Calculated properties

Within RPBE//rev-vdW-DF2, the reaction Rh(EtCp)(chd)* → Rh(cyclo[CH2CHCHCHCHCH])(EtCp)* + H* on Rh(111) precovered with 7.6 O per nm² (1.57 nm² cell, chd: 1,3-cyclohexadiene) (remark: the layer rearranges into a lower form than its reference; includes a transfer of charge that depends on the cell, and is probably overstated; the layer has a lower arrangement that the search missed; counts from the reactant's rearranged layer; the top may be too high, as its layer is in a higher form than the reactant's; the search may have missed a lower arrangement of the layer) is found to have an activation energy from the adsorbed reactant of 0.53 eV. the loss of one H atom from adsorbed CH3CH2OH to the Ru(0001) surface, leaving CH2CH2OH* and H*, at a chlorine precoverage of 5.9 atoms per nm² (surface cell area 1.02 nm²) was studied in optB88-vdW//rev-vdW-DF2 (remark: the same calculation in rev-vdW-DF2 missed its lab check on clean surfaces' barriers; the barrier may be too high, as the path starts above the reactants' lowest state), where its activation energy from the adsorbed reactant equals 0.92 eV, its reverse activation barrier from the separately adsorbed products equals 0.61 eV and its transition-state energy relative to that on the clean surface, both referenced to the gas phase equals -0.03 eV.